r²SCAN+U+rVV10 gives FeGeF7 in P21/c a cell volume per atom of 12.7 Å³ per atom. r2SCAN meta-GGA predicts that Pd3Mn5 in Cmmm has a cell volume per atom of 14.7 Å³ per atom. r2SCAN meta-GGA predicts that LAH (LiAlH4) in P21/c has a cell volume per atom of 8.4 Å³ per atom. HSE06+D3 predicts that Sn2ScSbS6 in P-1 has a cell volume per atom of 22.4 Å³ per atom. r2SCAN meta-GGA gives AlCuNiSc in F-43m a cell volume per atom of 14.1 Å³ per atom. r²SCAN+rVV10 predicts that Sb4Te3 in R-3m has a cell volume per atom of 33.0 Å³ per atom. r2SCAN meta-GGA gives Bi3AgRhTiCa in P21/m a cell volume per atom of 25.3 Å³ per atom. r2SCAN meta-GGA gives LiBaB8 in P4/nmm a cell volume per atom of 10.3 Å³ per atom. r²SCAN+rVV10 predicts that Zn3O5C in Pmn21 has a cell volume per atom of 11.7 Å³ per atom. r2SCAN meta-GGA predicts that Ga3Li3Ge2Si in P-4m2 has a cell volume per atom of 17.3 Å³ per atom. r²SCAN+rVV10 predicts that Ag2TaSbO6 in P21/c has a cell volume per atom of 11.9 Å³ per atom. r2SCAN meta-GGA gives Sn5AuGe in P3m1 a cell volume per atom of 29.8 Å³ per atom.